| formula | space group | system | functional | workfunction [eV] |
|---|---|---|---|---|
| S₂Zr₅(1 0 0) surface | C2/c | - | r²SCAN | 3.4 |
| Cu₂Ta(10-10) surface | P6/mmm | - | r²SCAN | 5.2 |
| OsSb₅Ti₁₀(1 0 0) surface | I422 | - | r²SCAN | 4.1 |
| BeSc₂Si(1 0 0) surface | P2₁/m | - | r²SCAN | 3.1 |
| TiZn₂ Laves phase(11-20) surface | - | - | r²SCAN | 4.5 |
| LiY2GaO | P4/mmm | (101) surface | r²SCAN | 2.6 |
| B₆Mn₂Y(1 1 2) surface | Immm | - | r²SCAN | 4.7 |
| PrTiN2 | Pmmn | (010) surface | r²SCAN | 2.2 |
| Al₅Ti₂Zr(1 1 4) surface | I4/mmm | - | r²SCAN | 4.3 |
| Ni₂Si₂Zn(10-10) surface | P-3m1 | nonmagnetic calculation | r²SCAN | 4.6 |
| Fe13Ge2 | P-1 | (023) surface | GGA-PBEsol | 4.9 |
| Tb4Rh7Sb6 | Im-3m | (211) surface | r²SCAN | 3.8 |
| La₂Ru(0 1 0) surface | Pnma | - | r²SCAN | 2.7 |
| Cr₂V₃(1 1 0) surface | I4/mmm | - | r²SCAN | 4.7 |
| Cu₂SnZr(21-30) surface | P6₃/mmc | - | r²SCAN | 4.6 |
| Er₃N₄Zr(2 0 1) surface | Cmmm | - | r²SCAN | 1.9 |
| Sc₂Si₄Ti₃(0 3 1) surface | Pnma | - | r²SCAN | 4.2 |
| Ru₄SiV₃(01-18) surface | R-3m | - | r²SCAN | 4.7 |
| RuSn(1 0 0) surface | P2₁3 | - | r²SCAN | 4.5 |
| C1b CoMnSb(2 1 0) surface | - | - | r²SCAN | 4.4 |
| GaNiTa₄(2 2 1) surface | P4/mcc | nonmagnetic calculation | r²SCAN | 4.3 |
| BiFePd₆(1 1 1) surface | P4/mmm | - | r²SCAN | 4.5 |
| NbSiTi₂(1 0 1) surface | P4₂/n | - | r²SCAN | 3.9 |
| NiAs-type manganese monoantimonide(10-12) surface | P6₃/mmc | - | r²SCAN | 4.4 |
| Sc2CuSi3 | Fmmm | (113) surface | r²SCAN | 4.2 |
| Fe₂Ir(1 3 1) surface | Cmcm | - | r²SCAN | 4.9 |
| NiPt₂Ta(0 0 1) surface | Pmmn | nonmagnetic calculation | r²SCAN | 5.1 |
| Ge₂Pr₃Si₂(1 1 2) surface | Immm | - | r²SCAN | 3.5 |
| YAu3Ga2 | Pnma | (210) surface | r²SCAN | 4.5 |
| Ir₂Mn(1 3 1) surface | Cmcm | - | r²SCAN | 4.9 |
| C14 Mn₂Ti(10-12) surface | - | - | r²SCAN | 3.9 |
| A15 triniobium germanide(2 1 1) surface | - | - | r²SCAN | 3.8 |